DFT results

Al2CZn (R-3m, No. 166) | HISS | mean density of states in a window of roughly ±0.2 eV centred on EF: 0.137 states/eV per atom
O4Sr2Tc (I4/mmm, No. 139) | DFT-PBEsol | mean density of states in a window of roughly ±0.2 eV centred on EF: 0.309 states/eV per atom
C2Si2TaTi3 (Pmm2, No. 25), P = 3 GPa | OFR2 (remark: doubtful: the average over energy may be far from the value at the Fermi level itself, and can even change the other way) | mean density of states in a window of roughly ±0.2 eV centred on EF: 0.520 states/eV per atom
VRu3 (I4/mmm), on the lattice of VNi3 | DFT-PBEsol | mean density of states in a window of roughly ±0.2 eV centred on EF: 0.782 states/eV per atom | mean Fermi speed: 5.849 10⁵ m/s
VNi3Se4 (P-42m), +2% biaxial strain in the (001) plane, other dimensions held | DFT-r2SCAN | mean density of states in a window of roughly ±0.2 eV centred on EF: 1.033 states/eV per atom | energy relative to the unstrained structure: 4.433 meV atom⁻¹ | half-trace of the in-plane stress tensor (compression negative): 1.785 GPa
Ag4Au3 (Immm, No. 71), +2.25% [100] uniaxial strain | DFT-PBEsol | mean density of states in a window of roughly ±0.2 eV centred on EF: 0.253 states/eV per atom | energy relative to the unstrained structure: 1.870 meV atom⁻¹ | tension-positive uniaxial stress: 1.721 GPa
Pd2BiTe (P-6m2), +1.2% uniaxial strain along [1-100] | MS-PBEl | mean density of states in a window of roughly ±0.2 eV centred on EF: 0.511 states/eV per atom | mean Fermi speed: 6.038 10⁵ m/s
Mg2OSc6 (Fm-3m, No. 225), (001) in-plane biaxial strain of -1.2% | r2SCAN+D3(BJ)-ATM | mean density of states in a window of roughly ±0.2 eV centred on EF: 0.932 states/eV per atom | energy relative to the unstrained structure: 2.032 meV atom⁻¹ | half-trace of the in-plane stress tensor (compression negative): -1.372 GPa
HfZrSeTe5 (Pm) | HSE06+D3(BJ) | mean density of states in a window of roughly ±0.2 eV centred on EF: 0.138 states/eV per atom
MgLaNi2Ga2 (P-3m1), +2.4% biaxial strain in the (0001) plane | DFT-HSE06 | mean density of states in a window of roughly ±0.2 eV centred on EF: 0.436 states/eV per atom
GaIn3N3Sb (P3m1, No. 156), +1.5% [0001] uniaxial strain, lateral dimensions fixed | N12 | mean density of states in a window of roughly ±0.2 eV centred on EF: 0.200 states/eV per atom
CuPd (R-3m, No. 166) | DFT-r2SCAN | mean density of states in a window of roughly ±0.2 eV centred on EF: 0.444 states/eV per atom | mean Fermi speed: 6.593 10⁵ m/s
Co3Ru3TaTi (P-4m2, No. 115) | DFT-r2SCAN | mean density of states in a window of roughly ±0.2 eV centred on EF: 1.125 states/eV per atom
vanadium(IV) carbide (VC) (P63/mmc, No. 194), initialized in the wurtzite phase | DFT-HSE06 | mean density of states in a window of roughly ±0.2 eV centred on EF: 0.418 states/eV per atom | mean Fermi speed: 6.290 10⁵ m/s
CdPbTe2 (Amm2, No. 38) | DFT (LDA) | mean density of states in a window of roughly ±0.2 eV centred on EF: 0.233 states/eV per atom
Ir6TiV (P-6m2, No. 187), P = 20 GPa | DFT (LDA) | mean density of states in a window of roughly ±0.2 eV centred on EF: 0.537 states/eV per atom